First-principles data

Formula, System, Theory, Remark, Result
Ru5 cluster adsorbed on clean alpha-MoO3(010), most stable isomer lying flat on the surface, r²SCAN+rVV10, may include a change of the surface itself, shortest intracluster Ru–Ru distance 2.46 angstrom; d_min(O_surf) 1.93 angstrom; total Bader charge of the cluster 3.30 e; net spin magnetization of the cluster by Hirshfeld partitioning 4.5 Bohr magnetons; adhesion energy relative to the free cluster frozen in its supported geometry (positive = bound) 10.61 eV
a 3-atom Ru cluster on bare β-Si3N4(0001), lowest heaped or upright form, r²SCAN+rVV10, "an atom lies within the surface; the surface is metastable, as it has a lower form", shortest intracluster Ru–Ru distance 2.33 angstrom; d_min(N_surf) 1.98 angstrom; total Bader charge of the cluster 1.06 e; net spin magnetization of the cluster by Hirshfeld partitioning 3.6 Bohr magnetons; adhesion energy relative to the free cluster frozen in its supported geometry (positive = bound) 9.21 eV
Ru2 cluster on Cu(100), lowest in energy among the heaped or upright isomers, r²SCAN+rVV10, -, shortest intracluster Ru–Ru distance 2.18 angstrom; d_min(Cu_surf) 2.42 angstrom; total Bader charge of the cluster -0.06 e; net spin magnetization of the cluster by Hirshfeld partitioning 4.0 Bohr magnetons; adhesion energy relative to the free cluster frozen in its supported geometry (positive = bound) 3.78 eV
"Ru_3 on TiN(111):F, with F in all sites of the next N layer", "energetically lowest form found, including reactive binding to the surface", r²SCAN+rVV10, "it reacts with the surface, and a lower structure may well be missing; an idealized termination", shortest intracluster Ru–Ru distance 2.48 angstrom; d_min(F_surf) 1.89 angstrom; total Bader charge of the cluster -0.86 e; net spin magnetization of the cluster by Hirshfeld partitioning 0.0 Bohr magnetons; adhesion energy relative to the free cluster frozen in its supported geometry (positive = bound) 5.70 eV
Ru4 cluster on Co(0001), lowest in energy among the heaped or upright isomers, RPBE, its magnetic state differs between methods, shortest intracluster Ru–Ru distance 2.38 angstrom; d_min(Co_surf) 2.38 angstrom; total Bader charge of the cluster -0.21 e; net spin magnetization of the cluster by Hirshfeld partitioning 2.0 Bohr magnetons; adhesion energy relative to the free cluster frozen in its supported geometry (positive = bound) 7.93 eV
Ru_4 cluster on monolayer MoS2, lowest in energy among the heaped or upright isomers, r²SCAN+rVV10, -, shortest intracluster Ru–Ru distance 2.45 angstrom; d_min(S_surf) 2.18 angstrom; total Bader charge of the cluster 0.84 e; net spin magnetization of the cluster by Hirshfeld partitioning 1.6 Bohr magnetons; adhesion energy relative to the free cluster frozen in its supported geometry (positive = bound) 5.70 eV
Ru2 cluster on Ir(111), most stable isomer lying flat on the surface, r²SCAN+rVV10, -, shortest intracluster Ru–Ru distance 2.37 angstrom; d_min(Ir_surf) 2.44 angstrom; total Bader charge of the cluster 0.45 e; net spin magnetization of the cluster by Hirshfeld partitioning 3.0 Bohr magnetons; adhesion energy relative to the free cluster frozen in its supported geometry (positive = bound) 7.55 eV
Ru_6 cluster on monolayer WSe2, most stable isomer lying flat on the surface, r²SCAN+rVV10, -, shortest intracluster Ru–Ru distance 2.28 angstrom; d_min(Se_surf) 2.39 angstrom; total Bader charge of the cluster 0.42 e; net spin magnetization of the cluster by Hirshfeld partitioning 2.0 Bohr magnetons; adhesion energy relative to the free cluster frozen in its supported geometry (positive = bound) 3.61 eV
a 6-atom Ru cluster on bare RuAl(110), lowest heaped or upright form, DFT-PBEsol, -, shortest intracluster Ru–Ru distance 2.37 angstrom; d_min(Ru_surf) 2.37 angstrom; total Bader charge of the cluster -1.87 e; net spin magnetization of the cluster by Hirshfeld partitioning 0.0 Bohr magnetons; adhesion energy relative to the free cluster frozen in its supported geometry (positive = bound) 17.52 eV
"4-atom Ru cluster on bare CoSi2(111), ending in a Si-Co-Si trilayer", lowest in energy among the heaped or upright isomers, r²SCAN+rVV10, its magnetic state differs between methods, shortest intracluster Ru–Ru distance 2.44 angstrom; d_min(Si_surf) 2.42 angstrom; total Bader charge of the cluster -0.45 e; net spin magnetization of the cluster by Hirshfeld partitioning 6.0 Bohr magnetons; adhesion energy relative to the free cluster frozen in its supported geometry (positive = bound) 9.98 eV
Ru_6 cluster on the clean ZrN(100) surface, lowest in energy among the heaped or upright isomers, r²SCAN+rVV10, -, shortest intracluster Ru–Ru distance 2.47 angstrom; d_min(N_surf) 2.01 angstrom; total Bader charge of the cluster -2.19 e; net spin magnetization of the cluster by Hirshfeld partitioning 3.8 Bohr magnetons; adhesion energy relative to the free cluster frozen in its supported geometry (positive = bound) 16.26 eV
"a 3-atom Ru cluster on hydroxylated α-Al2O3(0001), with 15.3 bridging OH per nm²", lowest flat-lying form, r²SCAN+rVV10, -, shortest intracluster Ru–Ru distance 2.18 angstrom; d_min(O_surf) 2.20 angstrom; total Bader charge of the cluster 0.04 e; net spin magnetization of the cluster by Hirshfeld partitioning 1.9 Bohr magnetons; adhesion energy relative to the free cluster frozen in its supported geometry (positive = bound) 2.05 eV